DFT results

* CdCo3V4O12 (space group Im-3): DFT-PBEsol (remark: doubtful) electronic density of states near the Fermi level (within about 0.4 eV) 0.805 states/eV per atom, degree of spin polarisation around E_F -22.41 %
* Ba3PtPd8 (space group R-3m, No. 166): DFT-PBEsol electronic density of states near the Fermi level (within about 0.4 eV) 0.635 states/eV per atom, shear modulus (VRH average) 35.76 GPa, Hill Young's modulus E_H 96.62 GPa, C11 150.8 GPa, C12 88.54 GPa, C13 80.33 GPa
* Sc7Ni2Te2 (space group Imm2, No. 44), under uniaxial strain of +3% in the [100] direction: MGGAC electronic density of states near the Fermi level (within about 0.4 eV) 0.778 states/eV per atom
* Hf3Cr2In3 (space group Immm, No. 71), NM calculation: DFT-HSE06 electronic density of states near the Fermi level (within about 0.4 eV) 0.631 states/eV per atom
* Ti2Pt3S3Se7 (space group P3m1, No. 156), under 4 GPa pressure: HSE06+D3(BJ) electronic density of states near the Fermi level (within about 0.4 eV) 0.147 states/eV per atom
* Co2Pt5Ni5 (space group C2/m, No. 12): DFT-HSE06 electronic density of states near the Fermi level (within about 0.4 eV) 0.368 states/eV per atom, degree of spin polarisation around E_F -38.08 %, largest atomic spin magnetic moment 2.315 μB
* NbW3S4Se4 (space group Imm2), +2% uniaxial strain along [001]: HSE06+D3(BJ) electronic density of states near the Fermi level (within about 0.4 eV) 0.228 states/eV per atom
* neptunium diarsenide (NpAs2) (space group Cmce, No. 64): DFT-HSE06 electronic density of states near the Fermi level (within about 0.4 eV) 0.348 states/eV per atom, degree of spin polarisation around E_F 54.49 %, largest atomic spin magnetic moment 3.461 μB [measured: NpAs2 (ZrSiS type, P4/nmm): ordered moment 1.45 μB (for Np)]
* Ga6N3PAs2 (space group P3m1, No. 156): DFT-PBEsol electronic density of states near the Fermi level (within about 0.4 eV) 0.098 states/eV per atom
* Ba2CoPO6 (space group Fm-3m, No. 225), alternating spin-up and spin-down (111) planes: TASK electronic density of states near the Fermi level (within about 0.4 eV) 0.321 states/eV per atom, largest atomic spin magnetic moment 2.958 μB
* SnCd3Se4 (space group P2/c, No. 13): OFR2 electronic density of states near the Fermi level (within about 0.4 eV) 0.085 states/eV per atom
* LaY3Zn3Ga (space group R-3m, No. 166), R-3m ordered phase, 50% dissimilar pairs: DFT-PBEsol electronic density of states near the Fermi level (within about 0.4 eV) 0.853 states/eV per atom, shear modulus (VRH average) 31.85 GPa, Hill Young's modulus E_H 81.82 GPa, highest Gamma-point phonon wavenumber of the calculated cell 165.1 cm-1, relative energy vs. the R3m ordering with 50% heteroatomic pairs -3.633 meV/atom, VRH Poisson's ratio 0.284